DFT-r2SCAN predicts that Ba$_{2}$Pd$_{5}$Sn$_{4}$ (No. 69) has a reflectance (λ = 450 nm) of 39 %, a reflectance (λ = 550 nm) of 46 %, a reflectance (λ = 633 nm) of 48 % and a reflectance (λ = 650 nm) of 48 %.
DFT-r2SCAN gives Mg$_{8}$AgZn$_{2}$ (No. 71) a 4d-projected electron count per Ag site in the occupied bands of 9.9, a silver 4d band centre (filled states only, Fermi level at zero) of -5.43 eV, a 3d-projected electron count per Zn site in the occupied bands of 10 and a zinc 3d band centre (filled states only, Fermi level at zero) of -7.59 eV.
DFT-r2SCAN predicts that Zr$_{3}$CoNiPtAl$_{3}$ (No. 174) has a density of states at the Fermi energy of 0.44 per eV per atom.
r²SCAN+rVV10 predicts that CsKSnF$_{4}$ (No. 107) has a mean Bader atomic volume of cesium of 40.0 Å^3, a mean Bader atomic volume of potassium of 19.5 Å^3, a mean Bader atomic volume of tin of 25.8 Å^3 and a mean Bader atomic volume of fluorine of 16.6 Å^3.